* rock salt TaC: DFT (PBEsol) density ρ 14.65 g/cm³, formation energy ΔE$_{cp}$ relative to the most competing phases -21 meV/atom, density of states at the Fermi level 0.31 per eV per atom [experiment: density = 14.65 g/cm³ (cubic, single crystal, 298 K)]
* Fe$_{3}$B$_{2}$ (space group P4/mbm): DFT (r2SCAN) density ρ 7.12 g/cm³, formation energy ΔE$_{cp}$ relative to the most competing phases -4 meV/atom, E$_{coh}$ 5.52 eV atom⁻¹, density of states at the Fermi level 0.43 per eV per atom
* Li4Fe3Cr3V2O16 (space group P-1): r2SCAN+U density ρ 4.12 g/cm³, formation energy ΔE$_{cp}$ relative to the most competing phases 77 meV/atom
* K$_{13}$Ag$_{2}$P$_{5}$ (space group P6$_{3}$/mmc): r2SCAN+rVV10 density ρ 2.24 g/cm³, formation energy ΔE$_{cp}$ relative to the most competing phases 3 meV/atom, E$_{coh}$ 2.19 eV atom⁻¹
* PdAlO$_{2}$ (space group R$\bar{3}$m): DFT (r2SCAN) density ρ 6.63 g/cm³, formation energy ΔE$_{cp}$ relative to the most competing phases -11 meV/atom, E$_{coh}$ 5.57 eV atom⁻¹, density of states at the Fermi level 0.11 per eV per atom
* Cs$_{6}$K$_{6}$Ge$_{8}$Ta$_{6}$Si$_{4}$O$_{45}$ (space group C2): DFT (r2SCAN) density ρ 4.71 g/cm³, formation energy ΔE$_{cp}$ relative to the most competing phases 38 meV/atom, E$_{coh}$ 5.60 eV atom⁻¹
* Ti$_{4}$GeC$_{3}$ (space group R$\bar{3}$m): DFT (r2SCAN) density ρ 5.28 g/cm³, formation energy ΔE$_{cp}$ relative to the most competing phases 31 meV/atom, E$_{coh}$ 6.61 eV atom⁻¹, density of states at the Fermi level 0.26 per eV per atom
* CdB$_{4}$O$_{7}$ (space group Pmn2$_{1}$): DFT (r2SCAN) density ρ 4.59 g/cm³, formation energy ΔE$_{cp}$ relative to the most competing phases 41 meV/atom, E$_{coh}$ 6.18 eV atom⁻¹